First-principles data

compound & case & method & interatomic distance between the newly bonded Si and F atoms in the product [Å] & interatomic distance between the newly bonded O and H atoms in the product [Å] \\
\hline
α-cristobalite SiO2(101) with 4.9 single silanols per nm² & etch step (*O)3SiF + HF(g) → (*O)2SiF2 + *OH (HF breaking the Si-O back bond; biaxially strained by -4%), 1.50 nm² cell & r2SCAN+rVV10 & 1.59 & 0.97 \\